{"formula": "Hf8Sn", "sg": "No. 139", "xc": "LDA", "density of states within about 0.2 eV of the Fermi level [states/eV per atom]": 1.058}
{"formula": "Y8Al", "sg": "No. 139", "xc": "AM05", "density of states within about 0.2 eV of the Fermi level [states/eV per atom]": 1.606}
{"formula": "Y5PdIn4(110)", "sg": "No. 123", "case": "5.0 Å slab", "xc": "HISS", "density of states within about 0.2 eV of the Fermi level [states/eV per atom]": 0.680}
{"formula": "MnFe4Al3(110)", "sg": "No. 123", "case": "7.9 Å slab", "xc": "PBEsol", "density of states within about 0.2 eV of the Fermi level [states/eV per atom]": 1.079, "spin polarisation near the Fermi level [%]": -13.55, "largest spin moment on one atom [μB]": 2.088}
{"formula": "PdAgSn4(101)", "sg": "No. 123", "case": "11.4 Å slab", "xc": "r2SCAN+SOC", "remark": "doubtful", "density of states within about 0.2 eV of the Fermi level [states/eV per atom]": 0.435}
{"formula": "La2Sc2BiSb(100)", "sg": "No. 107", "case": "9.0 Å slab", "xc": "r2SCAN", "density of states within about 0.2 eV of the Fermi level [states/eV per atom]": 1.365}
{"formula": "Y3Rh2Au3", "sg": "P-62m", "case": "(10-10) surface, 12.3 Å film", "xc": "HSE06", "density of states within about 0.2 eV of the Fermi level [states/eV per atom]": 0.363}
{"formula": "Ir4Rh5Ni", "sg": "P4/mmm", "case": "(110) surface, 3.8 Å film", "xc": "PBEsol", "density of states within about 0.2 eV of the Fermi level [states/eV per atom]": 2.019, "spin polarisation near the Fermi level [%]": -1.69, "largest spin moment on one atom [μB]": 0.159}
{"formula": "WPtNi2", "sg": "I-4m2", "case": "(100) surface, 3.6 Å film", "xc": "PBEsol", "density of states within about 0.2 eV of the Fermi level [states/eV per atom]": 0.924}
{"formula": "Sc3Ga4Ge2(10-10)", "sg": "No. 189", "case": "5.9 Å slab", "xc": "HSE12", "density of states within about 0.2 eV of the Fermi level [states/eV per atom]": 0.332}
{"formula": "PtNb2S6", "sg": "C2/m", "case": "sheet, 2 layers", "xc": "rev-vdW-DF2", "density of states within about 0.2 eV of the Fermi level [states/eV per atom]": 0.156}
{"formula": "LaY2In3", "sg": "P4/mmm", "xc": "r2SCAN", "density of states within about 0.2 eV of the Fermi level [states/eV per atom]": 0.485}